First-principles data

Calculations on alpha-MgCl2 [R-3m] (+1% biaxial strain in the (0001) plane) with PBE+D3(BJ) yield a (0001) out-of-plane strain of -0.636 %.
With CHGNet 0.3.0 (machine-learned potential), we obtain for MoTi2HfO8 [Cmmm, #65] (remark: without LO-TO splitting) a top zone-centre optical mode of 702 1/cm.